| Crystal | Symmetry | Functional | Remark | Energy of mixing from InAlS2 and InAlSe2 in the Pnma structure [meV/atom] |
|---|---|---|---|---|
| InAlSeS | Pnma | HSE | doubtful: it includes the strain energy of another functional's geometry | -16.43 |
| In4Al4Se3S5 | Pm | HSE12 | doubtful: it includes the strain energy of another functional's geometry | 12.28 |